DFT results

At the ωB97M-V/SMD//B3LYP-D4 level, the second transition state in the aqueous cleavage of the Si-O bond of Si(OH)3-OH by H3PO4 with H3O⁺ (3 further explicit waters, etchant at 1 mol/L, its parts already together, associative path; at this point: Si-O breaks) shows a Si-O Wiberg bond order (bond to the leaving group) of 0.25, an intrinsic atomic orbital (IAO) charge on the Si center of 1.92 e and an IAO atomic charge on the departing O atom of -0.74 e.